- B on Si's site near the interface of pseudomorphic Si0.75Ge0.25 on Si(001), d_int = 0.7 Å (in Si0.75Ge0.25, from interface #1): HSE06 hybrid DFT (remark: one site in one model; shallow levels aren't counted) stable charge across the gap of Si0.75Ge0.25 -1 e